Computed values

[r2SCAN+rVV10] Np3ScRb4S8 in R-3m, no. 166: mean Bader atomic volume of rubidium = 27.4 Å^3, mean Bader atomic volume of scandium = 10.9 Å^3, mean Bader atomic volume of neptunium = 21.2 Å^3, mean Bader atomic volume of sulfur = 31.9 Å^3
[r2SCAN meta-GGA] ZnRhRuY2 in Imm2, no. 44: mean Bader atomic volume of yttrium = 15.7 Å^3, mean Bader atomic volume of ruthenium = 25.3 Å^3, mean Bader atomic volume of rhodium = 24.8 Å^3, mean Bader atomic volume of zinc = 17.2 Å^3
[r2SCAN meta-GGA] Sn2AuLa in Immm, no. 71: mean Bader atomic volume of lanthanum = 24.7 Å^3, mean Bader atomic volume of gold = 26.6 Å^3, mean Bader atomic volume of tin = 27.1 Å^3
[r2SCAN meta-GGA] ZrCoGe2 in P4/nmm: mean Bader atomic volume of zirconium = 14.0 Å^3, mean Bader atomic volume of cobalt = 12.4 Å^3, mean Bader atomic volume of germanium = 19.1 Å^3
[r2SCAN meta-GGA] Sn8AgLa2 in P4/mmm, no. 123: mean Bader atomic volume of lanthanum = 23.2 Å^3, mean Bader atomic volume of silver = 20.9 Å^3, mean Bader atomic volume of tin = 29.3 Å^3
[r2SCAN meta-GGA] AgSeF5 in Cc, no. 9: mean Bader atomic volume of silver = 20.0 Å^3, mean Bader atomic volume of selenium = 12.1 Å^3, mean Bader atomic volume of fluorine = 13.7 Å^3
[r2SCAN+U] Sr3CaNi2W2O12 in P1: mean Bader atomic volume of strontium = 15.4 Å^3, mean Bader atomic volume of calcium = 12.0 Å^3, mean Bader atomic volume of nickel = 8.6 Å^3, mean Bader atomic volume of tungsten = 8.3 Å^3, mean Bader atomic volume of oxygen = 12.5 Å^3
[r2SCAN+rVV10] CH2N4O in P41212, no. 92: mean Bader atomic volume of carbon = 3.9 Å^3, mean Bader atomic volume of hydrogen = 2.2 Å^3, mean Bader atomic volume of oxygen = 17.8 Å^3, mean Bader atomic volume of nitrogen = 13.1 Å^3
[r2SCAN meta-GGA] Sc6RhSe2 in P-62m: mean Bader atomic volume of scandium = 14.0 Å^3, mean Bader atomic volume of rhodium = 36.4 Å^3, mean Bader atomic volume of selenium = 29.8 Å^3
[r2SCAN+rVV10] AgLaBaSe3 in Cmcm, no. 63: mean Bader atomic volume of silver = 21.1 Å^3, mean Bader atomic volume of barium = 27.5 Å^3, mean Bader atomic volume of lanthanum = 21.5 Å^3, mean Bader atomic volume of selenium = 33.8 Å^3
[r2SCAN+rVV10] Tl2RbGeS3 in C2/m, no. 12: mean Bader atomic volume of rubidium = 26.8 Å^3, mean Bader atomic volume of thallium = 32.6 Å^3, mean Bader atomic volume of germanium = 14.1 Å^3, mean Bader atomic volume of sulfur = 31.6 Å^3
[r2SCAN meta-GGA] Hf5Sc5Si6 in Amm2, no. 38: mean Bader atomic volume of scandium = 12.6 Å^3, mean Bader atomic volume of hafnium = 17.3 Å^3, mean Bader atomic volume of silicon = 25.8 Å^3